Relaxed structures from a DFT study of an adatom of Ta on free-standing monolayer 2H-MoS2

They can include metastable forms and reference structures, such as a clean host or a free molecule. Learned potentials proposed many of the starting structures, and made any amorphous part.

A slab (Mo36S72Ta, charge -1, net moment 4 μB), relaxed in r2SCAN+rVV10:
109
Lattice="19.0338 0 0 -9.5169 16.4837 0 0 0 19" pbc="T T F"
S 0.003 1.83 7.219
S 3.168 1.823 7.214
S 6.342 1.825 7.204
S 9.518 1.825 7.202
S 12.693 1.823 7.208
S 15.862 1.833 7.215
S -1.585 4.579 7.205
S 1.586 4.58 7.203
S 4.755 4.574 7.199
S 7.93 4.573 7.194
S 11.106 4.574 7.196
S 14.277 4.581 7.199
S -3.171 7.33 7.201
S 0 7.33 7.202
S 3.169 7.327 7.197
S 6.343 7.322 7.195
S 9.518 7.322 7.195
S 12.693 7.328 7.195
S 7.934 10.047 7.182
S -4.766 10.081 7.212
S -1.586 10.076 7.208
S 1.593 10.079 7.211
S 4.768 10.082 7.21
S 11.096 10.083 7.209
S -6.362 12.826 7.233
S -3.178 12.82 7.214
S 0.003 12.819 7.213
S 3.184 12.822 7.228
S -7.933 15.558 7.241
S -4.766 15.564 7.22
S -1.587 15.563 7.209
S 1.592 15.563 7.215
S 4.763 15.559 7.232
S 6.362 12.834 7.271
S 9.489 12.842 7.293
S 7.934 15.566 7.265
Mo 9.518 5.489 8.749
Mo 11.106 8.235 8.75
Mo 9.469 10.949 8.749
Mo 6.402 10.957 8.743
Mo 0.022 0.015 8.79
Mo 3.175 0.002 8.782
Mo 12.688 0 8.775
Mo 15.844 0.018 8.786
Mo 4.759 2.747 8.76
Mo 7.931 2.745 8.754
Mo 11.103 2.746 8.756
Mo -1.586 2.756 8.77
Mo 1.589 2.758 8.767
Mo 14.272 2.758 8.762
Mo -3.172 5.5 8.756
Mo 0.001 5.5 8.758
Mo 3.172 5.498 8.755
Mo 6.344 5.489 8.75
Mo 12.689 5.497 8.751
Mo -4.758 8.241 8.757
Mo -1.586 8.243 8.759
Mo 1.587 8.241 8.759
Mo 4.756 8.235 8.75
Mo 7.93 8.23 8.756
Mo -3.173 10.985 8.766
Mo 0 10.985 8.766
Mo 3.175 10.99 8.774
Mo 12.685 10.99 8.778
Mo -7.919 13.746 8.815
Mo -4.756 13.733 8.777
Mo -1.586 13.733 8.766
Mo 1.583 13.734 8.774
Mo 4.747 13.741 8.806
Mo 7.91 13.761 8.83
Mo -3.17 16.482 8.765
Mo -0.001 16.482 8.763
S 3.177 1.843 10.325
S 6.347 1.834 10.314
S 9.516 1.834 10.312
S 12.685 1.841 10.319
S 0.007 1.861 10.332
S 15.852 1.863 10.328
S -1.587 4.591 10.317
S 1.589 4.592 10.316
S 4.76 4.581 10.31
S 7.932 4.578 10.306
S 11.103 4.58 10.307
S 14.272 4.591 10.312
S -3.173 7.328 10.314
S 0.001 7.329 10.315
S 3.174 7.327 10.312
S 6.341 7.317 10.307
S 9.52 7.316 10.306
S 12.688 7.325 10.31
S -4.759 10.065 10.321
S -1.586 10.068 10.321
S 1.588 10.066 10.321
S 4.783 10.066 10.304
S 11.085 10.058 10.309
S -6.322 12.81 10.347
S -3.167 12.814 10.325
S -0.005 12.815 10.324
S 3.151 12.811 10.341
S -4.749 15.57 10.33
S -1.585 15.566 10.32
S 1.58 15.57 10.326
S 7.932 10.041 10.351
S -7.918 15.585 10.361
S 4.748 15.581 10.351
S 7.922 15.641 10.407
S 6.284 12.807 10.521
S 9.611 12.766 10.581
Ta 7.946 13.754 11.818

A slab (Mo36S72Ta, charge -1), relaxed in HSE06:
109
Lattice="18.902 0 0 -9.451 16.3696 0 0 0 19" pbc="T T F"
S 6.024 12.572 7.536
S 9.457 1.823 7.732
S 12.621 1.807 7.747
S 4.73 4.535 7.744
S 7.883 4.55 7.732
S 11.03 4.549 7.729
S 14.186 4.54 7.733
S 3.129 7.243 7.709
S -3.16 7.269 7.727
S -0.019 7.253 7.718
S 6.317 7.28 7.731
S 9.451 7.297 7.747
S 12.6 7.287 7.733
S 4.67 9.939 7.688
S -1.604 9.998 7.718
S 1.532 9.978 7.691
S -0.038 12.729 7.709
S 3.067 12.716 7.688
S -1.583 15.47 7.744
S 1.588 15.471 7.731
S 3.153 1.793 7.815
S 6.3 1.818 7.758
S 15.785 1.777 7.837
S -1.569 4.516 7.762
S 1.572 4.524 7.756
S -4.749 10.024 7.762
S 7.943 10.049 7.8
S 11.007 10.053 7.837
S -3.171 12.74 7.755
S -4.747 15.475 7.815
S 4.799 15.495 7.8
S 0.024 1.774 7.874
S -6.328 12.775 7.873
S 9.534 12.77 7.935
S 7.951 15.514 7.935
S -7.895 15.449 7.981
Mo 7.614 13.491 9.07
Mo 3.097 10.882 9.235
Mo 6.216 10.86 9.231
Mo 4.637 13.594 9.231
Mo 6.32 0.009 9.318
Mo 9.459 0.004 9.279
Mo 4.744 2.74 9.318
Mo 7.889 2.735 9.286
Mo 11.033 2.729 9.28
Mo 14.171 2.745 9.305
Mo -3.149 5.461 9.286
Mo -0.002 5.462 9.293
Mo 3.148 5.457 9.283
Mo 6.309 5.461 9.279
Mo 9.455 5.462 9.28
Mo 12.607 5.459 9.274
Mo -4.721 8.183 9.286
Mo -1.583 8.18 9.267
Mo 1.555 8.171 9.254
Mo 4.694 8.15 9.258
Mo 7.873 8.196 9.301
Mo 11.039 8.172 9.304
Mo -3.147 10.908 9.293
Mo -0.022 10.902 9.254
Mo -1.576 13.639 9.283
Mo 1.53 13.631 9.258
Mo 3.159 16.362 9.301
Mo 3.186 0.02 9.422
Mo 15.788 0.021 9.45
Mo -1.562 2.754 9.369
Mo 1.598 2.761 9.354
Mo -6.272 10.911 9.369
Mo 9.487 10.934 9.449
Mo -4.686 13.644 9.354
Mo 0.059 0.069 9.532
Mo -7.786 13.657 9.531
S 9.464 1.822 10.827
S 12.593 1.818 10.84
S 11.032 4.55 10.821
S 4.74 4.574 10.838
S 7.885 4.556 10.827
S 14.169 4.571 10.836
S -3.146 7.278 10.827
S -0.007 7.288 10.82
S 3.128 7.274 10.816
S 6.284 7.277 10.822
S 9.446 7.269 10.839
S 12.618 7.257 10.836
S -1.568 9.991 10.82
S 1.547 9.987 10.799
S 4.659 9.957 10.789
S 6.148 12.644 10.766
S -0.013 12.713 10.816
S 3.077 12.697 10.789
S 1.568 15.444 10.822
S -1.544 15.458 10.838
S 6.333 1.837 10.853
S 3.196 1.881 10.912
S 15.705 1.911 10.901
S -1.579 4.598 10.866
S 1.586 4.601 10.86
S 11.083 9.917 10.901
S -4.683 9.974 10.865
S 7.809 10.005 10.86
S -3.098 12.714 10.86
S 4.694 15.401 10.86
S -4.649 15.468 10.912
S 0.057 1.967 10.958
S -6.144 12.707 10.958
S -7.778 15.516 11.045
Ta 8.145 13.796 11.369
S 9.978 12.44 11.464
S 7.887 16.062 11.464

A slab (Mo36S72Ta, charge -1), relaxed in HSE06:
109
Lattice="18.902 0 0 -9.451 16.3696 0 0 0 19" pbc="T T F"
S 0.027 1.821 7.536
S 3.148 1.8 7.541
S 6.292 1.82 7.495
S 9.445 1.822 7.461
S 12.608 1.818 7.451
S 15.769 1.86 7.462
S 1.584 4.543 7.506
S 4.729 4.545 7.509
S -1.562 4.555 7.478
S 7.87 4.554 7.495
S 11.018 4.558 7.469
S 14.177 4.572 7.451
S -3.156 7.289 7.467
S 0.003 7.274 7.477
S 3.159 7.27 7.506
S 6.316 7.286 7.541
S 9.435 7.291 7.531
S 12.587 7.297 7.485
S -4.758 10.023 7.508
S -1.589 10.003 7.468
S 1.576 9.989 7.479
S 4.738 9.98 7.537
S 6.258 12.632 7.529
S -3.176 12.734 7.486
S -0.021 12.72 7.452
S 3.124 12.697 7.463
S 4.744 15.449 7.477
S -4.748 15.466 7.531
S -1.589 15.462 7.47
S 1.579 15.455 7.451
S 7.941 15.549 7.527
S 7.908 10.027 7.648
S 10.973 10.047 7.614
S -6.365 12.756 7.615
S -7.88 15.42 7.649
S 9.344 12.793 7.868
Mo 6.311 0.002 9.044
Mo 12.603 -0.001 9.001
Mo 15.753 0.062 9.011
Mo 7.881 2.725 9.028
Mo 11.031 2.726 9.001
Mo -1.572 2.757 9.043
Mo 14.172 2.759 8.995
Mo 9.454 5.446 9.043
Mo -3.151 5.47 9.011
Mo -0.001 5.469 9.035
Mo 12.605 5.46 9.012
Mo -4.722 8.185 9.032
Mo -1.578 8.187 9.017
Mo 1.564 8.179 9.035
Mo -3.149 10.91 9.032
Mo -0.011 10.907 9.012
Mo 3.128 10.896 9.044
Mo -1.577 13.636 9.013
Mo 1.547 13.63 8.996
Mo 4.673 13.61 9.012
Mo 0.004 16.366 9.001
Mo 3.171 0.008 9.124
Mo 4.734 2.732 9.06
Mo 1.583 2.751 9.079
Mo 6.302 5.447 9.06
Mo 3.151 5.456 9.054
Mo 4.71 8.166 9.079
Mo 7.879 8.162 9.123
Mo 11.037 8.161 9.076
Mo -6.283 10.902 9.121
Mo -4.7 13.644 9.077
Mo 7.561 13.825 9.096
Mo 0.048 0.07 9.153
Mo 6.265 10.836 9.153
Mo 9.459 10.863 9.256
Mo -7.83 13.659 9.257
S 12.608 1.819 10.54
S 1.579 15.455 10.54
S 6.325 1.819 10.59
S 9.47 1.808 10.554
S 0.003 1.914 10.648
S 3.172 1.854 10.634
S 15.721 1.864 10.563
S 4.727 4.546 10.605
S 7.888 4.526 10.59
S 11.044 4.527 10.563
S -1.588 4.576 10.577
S 1.569 4.578 10.605
S 14.177 4.557 10.555
S 6.281 7.239 10.634
S 9.474 7.225 10.629
S 12.631 7.243 10.587
S -3.144 7.274 10.567
S -0.015 7.284 10.58
S 3.12 7.265 10.605
S -4.68 9.977 10.61
S -1.571 9.999 10.568
S 1.544 10 10.578
S 4.645 9.953 10.648
S -3.108 12.722 10.587
S -0.008 12.727 10.556
S 3.097 12.736 10.564
S -4.671 15.466 10.629
S -1.549 15.455 10.563
S 4.71 15.469 10.568
S 7.849 9.935 10.723
S 11.109 9.891 10.683
S -6.163 12.717 10.683
S -7.831 15.518 10.723
S 6.112 12.626 10.774
S 7.872 15.68 10.772
S 10 12.412 11.225
Ta 8.092 13.519 11.549

A slab (Mo36S72Ta, charge -1, net moment 6 μB), relaxed in HSE06:
109
Lattice="18.902 0 0 -9.451 16.3696 0 0 0 19" pbc="T T F"
S -0.002 1.809 7.226
S 3.146 1.814 7.212
S 6.299 1.818 7.2
S 9.453 1.818 7.2
S 12.606 1.814 7.212
S 15.754 1.809 7.226
S -1.575 4.54 7.21
S 1.573 4.546 7.204
S 4.724 4.548 7.201
S 7.876 4.549 7.201
S 11.028 4.548 7.201
S 14.179 4.546 7.204
S -3.15 7.275 7.202
S 0 7.275 7.202
S 3.15 7.278 7.204
S 6.302 7.281 7.212
S 9.45 7.281 7.212
S 12.602 7.278 7.204
S -4.731 10.007 7.21
S -1.575 10.003 7.202
S 1.581 10.007 7.21
S 4.733 10.01 7.227
S 7.876 10.008 7.241
S 11.019 10.01 7.227
S -6.31 12.734 7.227
S -3.152 12.73 7.204
S 0.002 12.73 7.204
S 3.16 12.734 7.227
S -7.88 15.458 7.24
S -4.731 15.458 7.212
S -1.575 15.458 7.201
S 1.581 15.458 7.212
S 4.73 15.457 7.24
S 6.314 12.739 7.287
S 9.437 12.74 7.287
S 7.876 15.445 7.287
Mo 6.303 0 8.75
Mo 9.449 0 8.75
Mo 4.727 2.73 8.75
Mo 7.876 2.728 8.746
Mo 11.025 2.73 8.75
Mo 3.149 5.457 8.749
Mo 12.603 5.457 8.749
Mo -1.575 8.185 8.749
Mo -1.575 13.639 8.749
Mo 0.023 0.013 8.795
Mo 3.158 0.004 8.769
Mo 12.594 0.004 8.769
Mo 15.728 0.013 8.795
Mo -1.575 2.733 8.772
Mo 1.577 2.737 8.76
Mo 14.175 2.737 8.76
Mo -3.15 5.459 8.752
Mo -0.001 5.459 8.752
Mo 6.299 5.455 8.75
Mo 9.452 5.455 8.75
Mo -4.722 8.184 8.752
Mo 1.572 8.184 8.752
Mo 4.719 8.179 8.76
Mo 7.876 8.177 8.77
Mo 11.033 8.179 8.76
Mo -6.296 10.91 8.772
Mo -3.148 10.911 8.752
Mo -0.002 10.911 8.752
Mo 3.146 10.91 8.772
Mo 6.301 10.886 8.796
Mo 9.451 10.886 8.796
Mo -4.717 13.638 8.76
Mo 1.567 13.638 8.76
Mo 7.876 13.642 8.812
Mo -7.852 13.655 8.796
Mo 4.702 13.655 8.796
S 0.011 1.849 10.323
S 3.158 1.83 10.306
S 6.303 1.82 10.294
S 9.449 1.82 10.294
S 12.594 1.83 10.306
S 15.741 1.849 10.324
S 4.725 4.547 10.296
S 7.876 4.544 10.294
S 11.027 4.547 10.296
S -1.575 4.559 10.305
S 1.576 4.556 10.301
S 14.176 4.556 10.301
S -3.148 7.277 10.298
S -0.003 7.277 10.299
S 3.142 7.27 10.302
S 6.295 7.263 10.307
S 9.457 7.263 10.306
S 12.609 7.27 10.302
S -4.715 9.997 10.305
S -1.575 10 10.299
S 1.565 9.997 10.305
S 4.705 9.979 10.324
S 7.876 9.975 10.341
S 11.047 9.979 10.324
S -6.269 12.726 10.324
S -3.142 12.728 10.302
S -0.009 12.728 10.302
S 3.119 12.726 10.324
S -7.851 15.474 10.34
S -4.712 15.461 10.306
S -1.575 15.459 10.296
S 1.562 15.461 10.306
S 4.7 15.475 10.34
S 6.196 12.671 10.49
S 9.556 12.671 10.49
S 7.876 15.581 10.49
Ta 7.876 13.641 11.8

A slab (Mo36S72Ta, charge -1, net moment 4 μB), relaxed in HSE06:
109
Lattice="18.902 0 0 -9.451 16.3696 0 0 0 19" pbc="T T F"
S 0.002 1.817 7.218
S 3.148 1.81 7.211
S 6.3 1.812 7.201
S 9.453 1.812 7.201
S 12.605 1.81 7.211
S 15.751 1.816 7.218
S -1.575 4.547 7.202
S 1.575 4.549 7.198
S 4.724 4.543 7.195
S 7.876 4.542 7.193
S 11.029 4.543 7.195
S 14.178 4.549 7.198
S -3.15 7.281 7.199
S 0.001 7.281 7.199
S 3.149 7.279 7.194
S 6.301 7.273 7.196
S 9.452 7.273 7.196
S 12.604 7.279 7.194
S -4.734 10.012 7.211
S -1.575 10.008 7.206
S 1.585 10.013 7.212
S 4.739 10.016 7.216
S 7.876 9.979 7.191
S 11.013 10.017 7.216
S -6.319 12.737 7.236
S -3.155 12.731 7.213
S 0.006 12.731 7.213
S 3.171 12.737 7.236
S -7.879 15.45 7.243
S -4.732 15.455 7.218
S -1.574 15.455 7.208
S 1.583 15.456 7.218
S 4.73 15.45 7.244
S 6.333 12.754 7.298
S 9.422 12.753 7.295
S 7.876 15.446 7.281
Mo 4.727 2.728 8.748
Mo 7.876 2.726 8.744
Mo 11.026 2.729 8.748
Mo -3.15 5.462 8.746
Mo 0.001 5.462 8.746
Mo 3.151 5.46 8.742
Mo 6.301 5.451 8.74
Mo 9.452 5.451 8.74
Mo 12.602 5.46 8.743
Mo -4.726 8.185 8.748
Mo -1.574 8.187 8.748
Mo 1.576 8.185 8.748
Mo 4.724 8.178 8.743
Mo 11.029 8.178 8.743
Mo 6.357 10.875 8.749
Mo 9.393 10.877 8.748
Mo 0.027 0.018 8.785
Mo 3.155 0.002 8.773
Mo 6.303 -0.002 8.755
Mo 9.45 -0.001 8.755
Mo 12.597 0.003 8.774
Mo 15.725 0.018 8.785
Mo -1.575 2.739 8.761
Mo 1.579 2.741 8.754
Mo 14.174 2.741 8.755
Mo 7.876 8.171 8.752
Mo -6.303 10.914 8.772
Mo -3.15 10.91 8.757
Mo 0.001 10.91 8.757
Mo 3.154 10.914 8.772
Mo -4.722 13.639 8.769
Mo -1.574 13.638 8.757
Mo 1.573 13.639 8.769
Mo -7.863 13.652 8.813
Mo 4.714 13.653 8.814
Mo 7.88 13.658 8.853
S 3.157 1.833 10.305
S 6.304 1.822 10.295
S 9.449 1.822 10.295
S 12.596 1.834 10.305
S 0.01 1.855 10.313
S 15.742 1.855 10.314
S 4.727 4.55 10.29
S 7.876 4.546 10.288
S 11.026 4.55 10.29
S -1.575 4.562 10.297
S 1.579 4.561 10.295
S 14.174 4.562 10.296
S -3.15 7.278 10.295
S 0.001 7.278 10.295
S 3.152 7.275 10.293
S 6.297 7.264 10.291
S 9.456 7.264 10.291
S 12.601 7.275 10.293
S -4.724 9.995 10.306
S -1.575 9.999 10.302
S 1.575 9.995 10.305
S 4.746 9.988 10.293
S 7.876 9.965 10.345
S 11.005 9.989 10.292
S -6.274 12.721 10.332
S -3.143 12.726 10.308
S -0.005 12.726 10.308
S 3.125 12.721 10.332
S -7.86 15.481 10.345
S -4.714 15.463 10.312
S -1.575 15.459 10.303
S 1.565 15.463 10.313
S 4.71 15.482 10.346
S 7.878 15.537 10.376
S 6.191 12.682 10.578
S 9.559 12.688 10.573
Ta 7.875 13.632 11.809

A slab (Mo36S72Ta, charge -2, net moment 1 μB), relaxed in r2SCAN+rVV10:
109
Lattice="19.0338 0 0 -9.5169 16.4837 0 0 0 19" pbc="T T F"
S 9.505 1.836 7.421
S 12.69 1.831 7.407
S 15.875 1.86 7.419
S -1.572 4.581 7.435
S 11.093 4.592 7.428
S 14.276 4.602 7.405
S -3.174 7.336 7.424
S 0.005 7.322 7.434
S 12.68 7.346 7.442
S -1.597 10.07 7.426
S 1.589 10.06 7.435
S -3.197 12.819 7.447
S -0.023 12.808 7.411
S 3.147 12.794 7.42
S -1.605 15.569 7.433
S 1.585 15.564 7.41
S 4.764 15.56 7.424
S 0.024 1.826 7.494
S 3.167 1.806 7.507
S 6.33 1.832 7.459
S 1.595 4.571 7.466
S 4.76 4.577 7.471
S 7.922 4.589 7.457
S 3.181 7.321 7.463
S 6.363 7.344 7.499
S 9.502 7.348 7.49
S -4.784 10.088 7.468
S 4.773 10.058 7.489
S 6.294 12.738 7.473
S -4.785 15.569 7.498
S 7.99 15.64 7.493
S 7.97 10.107 7.6
S 11.064 10.116 7.568
S -6.404 12.836 7.573
S -7.938 15.52 7.61
S 9.411 12.885 7.833
Mo 6.35 0.002 9.016
Mo 12.689 -0.001 8.965
Mo 15.854 0.039 8.969
Mo 7.931 2.747 8.998
Mo 11.105 2.746 8.967
Mo -1.588 2.768 9.007
Mo 1.587 2.766 9.047
Mo 4.763 2.751 9.031
Mo 14.267 2.778 8.956
Mo -3.172 5.504 8.975
Mo -0.001 5.505 9
Mo 3.172 5.496 9.022
Mo 6.343 5.49 9.028
Mo 9.518 5.489 9.01
Mo 12.696 5.498 8.977
Mo -4.749 8.238 8.997
Mo -1.586 8.241 8.983
Mo 1.576 8.237 9
Mo 4.744 8.23 9.04
Mo 11.121 8.218 9.042
Mo -3.165 10.982 9
Mo -0.009 10.982 8.977
Mo 3.151 10.98 9.005
Mo -4.732 13.732 9.048
Mo -1.588 13.729 8.982
Mo 1.554 13.726 8.962
Mo 4.714 13.714 8.973
Mo 0 16.481 8.969
Mo 3.185 0 9.099
Mo 0.043 0.06 9.115
Mo 7.937 8.232 9.09
Mo 6.32 10.943 9.099
Mo -6.32 10.973 9.09
Mo 7.613 13.9 9.063
Mo 9.545 10.941 9.22
Mo -7.877 13.745 9.228
S 9.533 1.823 10.53
S 12.694 1.831 10.512
S 15.825 1.862 10.528
S -1.6 4.6 10.548
S 11.12 4.561 10.535
S 14.278 4.585 10.527
S -3.162 7.319 10.54
S -1.576 10.065 10.542
S 1.562 10.073 10.548
S -0.006 12.813 10.532
S 3.126 12.831 10.534
S -1.562 15.562 10.54
S 1.589 15.564 10.514
S 4.737 15.576 10.548
S 6.364 1.833 10.568
S -0.004 1.918 10.62
S 3.187 1.863 10.612
S 1.578 4.608 10.579
S 4.758 4.582 10.582
S 7.94 4.564 10.565
S -0.013 7.333 10.554
S 3.145 7.322 10.577
S 6.327 7.302 10.605
S 9.54 7.285 10.602
S 12.723 7.291 10.56
S -4.707 10.041 10.585
S 4.693 10.042 10.607
S -3.127 12.806 10.565
S -4.709 15.567 10.608
S 7.908 10.026 10.696
S 11.191 9.958 10.659
S -6.205 12.798 10.663
S -7.901 15.616 10.709
S 6.192 12.733 10.764
S 7.926 15.781 10.773
S 10.044 12.502 11.203
Ta 8.147 13.645 11.595

A slab (Mo36S72Ta, charge -2, net moment 1 μB), relaxed in r2SCAN+rVV10:
109
Lattice="19.0338 0 0 -9.5169 16.4837 0 0 0 19" pbc="T T F"
S -0.006 1.803 7.245
S 3.169 1.826 7.222
S 6.343 1.83 7.209
S 9.52 1.83 7.209
S 12.694 1.826 7.223
S 15.869 1.803 7.246
S -1.586 4.562 7.223
S 1.581 4.577 7.212
S 4.756 4.58 7.21
S 7.931 4.581 7.209
S 11.106 4.58 7.211
S 14.281 4.577 7.213
S -3.171 7.326 7.213
S 0 7.326 7.213
S 3.172 7.332 7.212
S 6.348 7.332 7.223
S 9.515 7.332 7.223
S 12.691 7.331 7.212
S -4.772 10.082 7.223
S -1.586 10.073 7.213
S 1.601 10.082 7.224
S 4.78 10.093 7.246
S 7.931 10.062 7.242
S 11.083 10.093 7.246
S -6.372 12.828 7.245
S -3.176 12.817 7.212
S 0.005 12.817 7.213
S 3.201 12.829 7.246
S -7.92 15.574 7.24
S -4.765 15.567 7.222
S -1.585 15.565 7.211
S 1.594 15.567 7.223
S 4.75 15.573 7.243
S 6.417 12.862 7.402
S 9.448 12.86 7.398
S 7.931 15.488 7.398
Mo 3.181 0.004 8.794
Mo 6.349 0 8.766
Mo 9.514 0 8.767
Mo 12.682 0.005 8.796
Mo 4.761 2.75 8.766
Mo 7.931 2.747 8.762
Mo 11.102 2.75 8.767
Mo 17.448 2.741 8.796
Mo 1.589 2.756 8.775
Mo 14.274 2.756 8.776
Mo -3.17 5.496 8.77
Mo -0.001 5.496 8.77
Mo 3.169 5.497 8.765
Mo 6.344 5.491 8.767
Mo 9.519 5.491 8.767
Mo 12.694 5.497 8.766
Mo -4.755 8.242 8.77
Mo -1.586 8.242 8.767
Mo 1.584 8.242 8.77
Mo 4.752 8.236 8.776
Mo 7.931 8.232 8.795
Mo 11.11 8.235 8.775
Mo 6.397 10.94 8.811
Mo 9.465 10.94 8.81
Mo -3.171 10.987 8.77
Mo 0 10.986 8.77
Mo 3.178 10.992 8.796
Mo 12.684 10.992 8.796
Mo -4.749 13.734 8.775
Mo -1.586 13.732 8.766
Mo 1.579 13.733 8.776
Mo -7.916 13.807 8.809
Mo 4.743 13.805 8.812
Mo -9.448 16.461 8.809
Mo 6.278 16.462 8.811
Mo 7.936 13.739 9.044
S 0.02 1.842 10.341
S 3.181 1.848 10.332
S 6.348 1.833 10.319
S 9.514 1.833 10.319
S 12.682 1.848 10.333
S 15.843 1.843 10.342
S -1.585 4.585 10.332
S 1.586 4.588 10.327
S 4.757 4.58 10.32
S 7.931 4.575 10.319
S 11.106 4.58 10.32
S 14.277 4.588 10.327
S -3.169 7.328 10.325
S -0.002 7.327 10.325
S 3.164 7.322 10.327
S 6.335 7.31 10.333
S 9.528 7.31 10.333
S 12.698 7.322 10.327
S -4.753 10.07 10.331
S -1.586 10.07 10.325
S 1.581 10.07 10.332
S 4.758 10.05 10.343
S 11.104 10.051 10.342
S -6.326 12.832 10.34
S -3.165 12.815 10.326
S -0.007 12.815 10.327
S 3.153 12.831 10.343
S -4.74 15.567 10.332
S -1.586 15.565 10.32
S 1.569 15.567 10.333
S 7.931 10.032 10.408
S -7.895 15.588 10.408
S 4.724 15.588 10.409
S 6.196 12.734 10.735
S 9.665 12.733 10.738
S 7.931 15.74 10.739
Ta 7.931 13.736 11.791

A slab (Mo36S72Ta, charge -2, net moment 5 μB), relaxed in r2SCAN+rVV10:
109
Lattice="19.0338 0 0 -9.5169 16.4837 0 0 0 19" pbc="T T F"
S 3.193 1.843 7.192
S 6.345 1.83 7.199
S 9.523 1.83 7.199
S 12.703 1.829 7.217
S -1.58 4.561 7.24
S 1.579 4.562 7.22
S 4.758 4.579 7.199
S 7.934 4.58 7.195
S 11.112 4.579 7.205
S 14.287 4.572 7.224
S -3.168 7.323 7.217
S -0.003 7.316 7.214
S 3.167 7.327 7.198
S 6.347 7.331 7.2
S 9.522 7.333 7.205
S 12.695 7.329 7.212
S -4.759 10.078 7.217
S -1.589 10.071 7.209
S 1.582 10.071 7.203
S 4.756 10.075 7.204
S 7.936 10.086 7.218
S 11.103 10.086 7.224
S -6.356 12.834 7.239
S -3.182 12.822 7.214
S -0.003 12.816 7.203
S 3.173 12.82 7.21
S 6.346 12.825 7.229
S -4.776 15.569 7.22
S -1.587 15.562 7.198
S 1.587 15.564 7.204
S 4.764 15.566 7.228
S -0.004 1.796 7.307
S 15.876 1.828 7.252
S 9.521 12.834 7.252
S -7.962 15.581 7.306
S 7.942 15.574 7.302
Mo 15.832 0.005 8.809
Mo 3.179 0.068 8.762
Mo 1.649 2.716 8.762
Mo 7.936 2.748 8.751
Mo 11.104 2.746 8.76
Mo 14.276 2.747 8.787
Mo 4.767 2.752 8.763
Mo 17.433 2.758 8.826
Mo -3.169 5.5 8.781
Mo -0.001 5.496 8.784
Mo 3.175 5.501 8.754
Mo 6.348 5.498 8.751
Mo 9.519 5.495 8.755
Mo 12.691 5.497 8.767
Mo -4.754 8.244 8.769
Mo -1.581 8.245 8.769
Mo 1.585 8.243 8.76
Mo 4.755 8.24 8.755
Mo 7.931 8.242 8.76
Mo 11.107 8.242 8.767
Mo -6.338 10.988 8.781
Mo -3.166 10.991 8.769
Mo -0.002 10.987 8.76
Mo 3.165 10.986 8.76
Mo 6.333 10.981 8.77
Mo 9.517 10.989 8.787
Mo -4.757 13.734 8.783
Mo -1.585 13.734 8.759
Mo 1.58 13.731 8.76
Mo 4.746 13.729 8.781
Mo 7.921 13.707 8.81
Mo 11.105 13.718 8.826
Mo -3.165 16.482 8.754
Mo -0.003 16.481 8.754
Mo 3.161 16.477 8.77
Mo 9.5 16.472 8.855
S 6.356 1.832 10.31
S 9.515 1.83 10.309
S 12.677 1.829 10.326
S 1.607 4.57 10.314
S 4.765 4.587 10.31
S 7.931 4.578 10.306
S 11.1 4.578 10.313
S 14.27 4.585 10.332
S -3.168 7.336 10.328
S 0.007 7.332 10.326
S 3.171 7.326 10.313
S 6.343 7.324 10.309
S 9.516 7.323 10.314
S 12.691 7.327 10.322
S -4.747 10.071 10.328
S -1.581 10.076 10.325
S 1.583 10.071 10.316
S 4.746 10.063 10.317
S 7.923 10.063 10.327
S 11.107 10.065 10.333
S -3.163 12.823 10.326
S -0.003 12.818 10.316
S 3.155 12.81 10.322
S 6.314 12.791 10.345
S -4.754 15.589 10.314
S -1.586 15.566 10.313
S 1.571 15.562 10.317
S 4.718 15.555 10.345
S 3.204 1.848 10.368
S 15.842 1.835 10.37
S -1.588 4.609 10.354
S -6.319 12.803 10.354
S 9.511 12.801 10.371
S 7.817 15.502 10.505
S -0.008 1.931 10.595
S -7.845 15.513 10.59
Ta 9.48 16.459 11.808
